First-principles data

rev-vdW-DF2 predicts that the band of the bend of OH bonded to Ga and In (the highest in wavenumber of 4 such; one mode per cell) at the reacting site before the step O-H* + O-AlCl2* → (O)2AlCl* + HCl (earlier: AlCl3 monomer binds at O-H and loses Cl as HCl) on amorphous InGaZnO4 with 6.9 OH per nm² (1.2 nm² cell) (remark: not checked against measurements; one small patch, and a learned potential made the glass; other bonds also changed, which the equation doesn't show) has an IIR per cell (E ⊥ surface) of 3.5 km/mol.
GGA-PBEsol predicts that the band of the O-H stretch of weakly hydrogen-bonded OH bonded to Si (the higher in wavenumber of 2 such; 2 modes per cell) at the reacting site before the step O-H* + Hf(MeCp)2Me(OMe) → O-Hf(MeCp)2(OMe)* + CH4 on hydroxylated (101) face of α-cristobalite SiO2 with 4.9 OH nm⁻² present as single silanols (supercell cross-section 1.6 nm²) (remark: not checked against measurements) has an IIR per cell (E ⊥ surface) of 3.4 km/mol.
GGA-PBEsol predicts that the band of the C-C stretch of CH3 bonded to C (mixed with the rock of CH3 bonded to C; skeletal bend at C bonded to three C and N; the highest in wavenumber of 3 such; 4 modes per cell) at the reacting site after the step Si-H* + Mo(NtBu)2(NMe2)2 → Si-Mo(NtBu)2(NMe2)* + HNMe2 on Si(100)-(2×1)-H phase with all dimers doubly occupied as H–Si–Si–H (supercell cross-section 1.2 nm²) (remark: not checked against measurements; the product may have lower forms) has an IIR per cell (E ⊥ surface) of 6.4 km/mol.
rev-vdW-DF2 predicts that the band of the C-H stretch of CH bonded to two C and two Mo (the higher in wavenumber of 2 such; one mode per cell) at the reacting site after the step aniline → NHPh* + H* (aniline dissociates at a bond to H) on bare Mo(110) surface (supercell cross-section 1.1 nm²) (remark: not checked against measurements; the product may have lower forms) has an IIR per cell (E ⊥ surface) of 0.3 km/mol.